{"formula": "monoclinic AgMgInSe3", "sg": "#8", "xc": "r²SCAN+rVV10 and r²SCAN", "remark": "signs depend on the cell's orientation", "piezoelectric stress constant (e11) [C/m2]": 0.25, "piezoelectric stress constant (e12) [C/m2]": -0.11, "piezoelectric stress constant (e13) [C/m2]": -0.14, "piezoelectric stress constant (e15) [C/m2]": -0.08, "piezoelectric stress constant (e24) [C/m2]": 0.13, "piezoelectric stress constant (e26) [C/m2]": -0.09}
{"formula": "monoclinic Y2O(CN2)2", "sg": "#15", "xc": "r²SCAN", "rms vibrational amplitude of O in the a direction at 298 K [angstrom]": 0.078, "rms displacement of O along the b axis at 298 K [angstrom]": 0.078, "√⟨u_c²⟩ of O at 298 K [angstrom]": 0.074, "rms vibrational amplitude of N in the a direction at 298 K [angstrom]": 0.090, "rms displacement of N along the b axis at 298 K [angstrom]": 0.090, "√⟨u_c²⟩ of N at 298 K [angstrom]": 0.091}
{"formula": "Sr5Ca3Te8", "sg": "R-3m", "xc": "r²SCAN and r²SCAN+rVV10", "electronic part of the relative permittivity (εel)": 5.58, "vibrational part of the static dielectric constant": 5.11, "index of refraction (n)": 2.36, "birefringence magnitude": 0.001, "sub-bandgap reflectance": 0.164, "αe [Å³ per formula unit]": 81.0}
{"formula": "orthorhombic BaSrAl4O8", "sg": "#44", "xc": "r²SCAN", "remark": "signs depend on the cell's orientation", "d15 [pC/N]": 1.9, "d24 [pC/N]": 0.1, "d31 [pC/N]": 0.5, "d32 [pC/N]": 4.6, "d33 [pC/N]": -10.1}
{"formula": "Ga3AlSb4", "sg": "P-43m", "xc": "r²SCAN+rVV10", "dω/dP of the highest-frequency phonon [cm-1/GPa]": 7.2, "−∂ln ν/∂ln V for the topmost phonon mode": 1.27, "minimum Grüneisen coefficient of vibrational modes with wavenumbers of at least 50 cm-1": -1.9, "bulk modulus [GPa]": 56}
{"formula": "orthorhombic BaP10", "sg": "#36", "xc": "r²SCAN", "closest P–P contact distance [angstrom]": 2.15, "nearest-neighbour bond length d(Ba–P) [angstrom]": 3.34}
{"formula": "Ba4Nb2O9", "sg": "P-3m1", "case": "holes", "xc": "HSE06 + spin-orbit coupling", "Seebeck coefficient (1e+18 cm⁻³ doping, 300 K) [uV/K]": 700, "Seebeck coefficient (1e+19 cm⁻³ doping, 300 K) [uV/K]": 502, "Seebeck coefficient (1e+20 cm⁻³ doping, 300 K) [uV/K]": 311, "Seebeck coefficient (1e+21 cm⁻³ doping, 300 K) [uV/K]": 157}
{"formula": "trigonal YCu3(OH)6Cl3", "sg": "#164", "xc": "r²SCAN", "maximum phonon frequency [cm-1]": 3603, "frequency of the highest longitudinal optical (LO) mode at the Γ point [cm-1]": 3603, "average phonon frequency [cm-1]": 729, "Debye temp. (from avg. phonon frequency) [K]": 1399, "largest gap in the phonon spectrum [cm-1]": 2527, "E_ZPE [meV per atom]": 135.6}
{"formula": "tetragonal Nb21S8", "sg": "#87", "case": "at a temperature of 300 K", "xc": "r²SCAN", "wavenumber below which vibrational modes carry 50% of the heat current [cm-1]": 78, "wavenumber below which vibrational modes carry 90% of the heat current [cm-1]": 143}
{"formula": "stannite Cu2BeSnS4", "xc": "HSE06 + spin-orbit coupling", "Seebeck coefficient at zero doping and 600 K with 1/τ(E) ∝ DOS(E) [uV/K]": -920, "Seebeck coefficient at zero doping and 900 K with 1/τ(E) ∝ DOS(E) [uV/K]": -604}
{"formula": "monoclinic CuCo(PO4)2", "sg": "#11", "xc": "r²SCAN+U", "average phonon frequency [cm-1]": 487, "Debye temp. (from avg. phonon frequency) [K]": 934, "largest gap in the phonon spectrum [cm-1]": 195, "E_ZPE [meV per atom]": 90.6, "specific isochoric heat capacity cv at T = 298 K [J/g·K]": 0.625}
{"formula": "Ho(CH3ON)2(HCO2)3", "sg": "C2", "xc": "r²SCAN", "elastic tensor component C46 [GPa]": 0.8}
{"formula": "α-Rh2As", "xc": "r²SCAN", "electron-phonon resistivity at 300 K [μΩ cm]": 4.5}
{"formula": "SrPd2Si2", "sg": "I4/mmm", "xc": "r²SCAN", "Tc (μ* = 0.10) [K]": 3.1, "Tc (μ* = 0.16) [K]": 1.2}
{"formula": "Mg2FeO2(BO3)", "sg": "Pbam", "xc": "r²SCAN+U and HSE06", "electronic part of the relative permittivity (εel)": 3.47, "vibrational part of the static dielectric constant": 7.54, "index of refraction (n)": 1.86, "birefringence magnitude": 0.096, "sub-bandgap reflectance": 0.091, "αe [Å³ per formula unit]": 9.26, "expt.": "refractive index 1.865 (ludwigite, at 589 nm, middle principal value)"}
{"formula": "InGaTeSe", "sg": "P3m1", "xc": "r²SCAN+rVV10 and r²SCAN", "⟨ε∞⟩": 9.28}
{"formula": "Pt2NiGe", "sg": "Fmmm", "xc": "r²SCAN", "dω/dP of the highest-frequency phonon [cm-1/GPa]": 2.1, "−∂ln ν/∂ln V for the topmost phonon mode": 1.77, "minimum Grüneisen coefficient of vibrational modes with wavenumbers of at least 50 cm-1": 1.5, "bulk modulus [GPa]": 211}
{"formula": "rhombohedral MgCoF6", "sg": "#148", "xc": "r²SCAN+U", "nearest-neighbour bond length d(Co–F) [angstrom]": 1.78, "nearest-neighbour bond length d(Mg–F) [angstrom]": 1.99}
{"formula": "beta-NaFeO2-type LiInSe2", "xc": "r²SCAN+rVV10", "specific isochoric heat capacity cv at T = 298 K [J/g·K]": 0.329}
{"formula": "orthorhombic RbVO3", "sg": "#57", "xc": "r²SCAN", "specific isochoric heat capacity cv at T = 298 K [J/g·K]": 0.520}
{"formula": "tetragonal BaAl2Ge2", "sg": "#139", "xc": "r²SCAN", "phonon energy at which the cumulative resistivity at 77 K reaches 50% of its total [meV]": 10}
{"formula": "monoclinic SrCuSbSe3", "sg": "#11", "xc": "r²SCAN+rVV10", "Sr root mean square displacement (1D RMSD) at 298 K [angstrom]": 0.118, "Cu root mean square displacement (1D RMSD) at 298 K [angstrom]": 0.145, "Sb root mean square displacement (1D RMSD) at 298 K [angstrom]": 0.128, "Se root mean square displacement (1D RMSD) at 298 K [angstrom]": 0.114}
{"formula": "orthorhombic RhSbS", "sg": "#29", "case": "at a temperature of 300 K", "xc": "r²SCAN", "frequency ω at which the normalized cumulative κL of 100 nm grains reaches 50% [cm-1]": 86, "frequency ω at which the normalized cumulative κL of 100 nm grains reaches 90% [cm-1]": 147}
{"formula": "Sr3Al2N4", "sg": "Pnna", "case": "at 300 K", "xc": "r²SCAN", "κL,a [W/(m K)]": 2.8, "κ_lat (b axis) [W/(m K)]": 5.8, "κ_lat (c axis) [W/(m K)]": 2.6}